First-principles data

crystal & space group & case & functional & density of states within about 0.2 eV of the Fermi energy [states/eV per atom] \\
\hline
Zr2VC & P-6m2 & lattice parameters set to Zr2TiC values & r2SCAN+SOC & 1.027 \\